Simulation summary

We ran r2SCAN+rVV10 on OH on clean Pt(111) (non-dissociative adsorption, θ = 0.94 nm⁻²) (remark: the program warned about an electronic state) and found that its shortest O-Pt bond length between adsorbate and surface is 2.13 Å and its largest O-H bond length change upon adsorption is -0.003 Å.